Computed values

HSE06 on r2SCAN+rVV10 geometries predicts that N-doped tetragonal (P42/nmc) Hf0.5Zr0.5O2 with N on 9.38% of anion sites and charge-compensating O vacancies on 4.69% of O sites (σ = 0, single SQS configuration, Hf16Zr16O55N6) (remark: the same calculation in r2SCAN+rVV10 missed its lab check; a more distorted form of the stress-free polar phase is lower) has an energy relative to the polar orthorhombic Pca2_1 phase of -46.0 meV per formula unit.